First-principles data

r2SCAN with HSE06 band edges predicts that magnesium on the vanadium site in alpha-Mg$_{2}$O$_{7}$V$_{2}$ (P2$_{1}$/c, no. 14) (reduced coordinates (0.36, 0.74, 0.03), position 4e) has a (+/0) thermodynamic transition level above the valence band edge of 2.81 eV.
HSE06 predicts that O on F's site in Sr3B6O11F2 (P21) (site 2a at 0.34 0.44 0.9) has a (0/-) thermodynamic transition level above the valence band edge of 2.09 eV and a (0/-) thermodynamic transition level below the conduction band edge of 5.15 eV.
DD-RSH-CAM gives Ba on Ge's site in zinc-blende GeSi (F-43m) a (0/-) thermodynamic transition level above the valence band edge of 0.37 eV and a (0/-) thermodynamic transition level below the conduction band edge of 0.64 eV.
DD-RSH-CAM predicts that a silicon-for-vanadium substitution in O$_{5}$TaV (P2$_{1}$/c, no. 14) (reduced coordinates (0.15, 0.74, 0.56), position 4e) (remark: further charges may be stable) has a (+/0) thermodynamic transition level above the valence band edge of 1.66 eV and a (+/0) thermodynamic transition level below the conduction band edge of 3.48 eV.